Crystal, Space group, Case, Theory, Remark, "Distance from Ag to its nearest atom (at the core, charge +1) [Å]", "Löwdin charge of Ag (at the core, charge +1) [e]", Distance of its best site from the core's centre (charge +1) [Å], Excess Voronoi volume of its best site in the clean core (charge +1) [%]
Ge (germanium), No. 227, "interstitial silver atom at a pure-edge Lomer dislocation, Burgers vector 1/2⟨110⟩, line along ⟨110⟩, glide plane (001), core structure: 5/7 ring, one defect per 16.1 Å of line", DFT (r2SCAN), the crystal between the cell's cores is strongly sheared, 2.62, 0.70, 0.5, 9.5